Simulation summary

α-cristobalite SiO2(101) with a single-silanol density of 4.9 nm⁻², band of the O-H stretch of OH bonded to Hf (the 2nd highest in wavenumber of 3 such; one mode per cell) at the reacting site after the step O-HfCl(OH)2* + H2O → O-Hf(OH)3* + HCl (earlier: HfCl4 binds at O-H and loses Cl as HCl, then H2O replaces the grafted group's Cl with OH, releasing HCl (twice)), 1.6 nm² cell
functional: rev-vdW-DF2
remark: such values missed their lab check in r2SCAN+rVV10; the product may have lower forms
harmonic frequency: 3728 cm^-1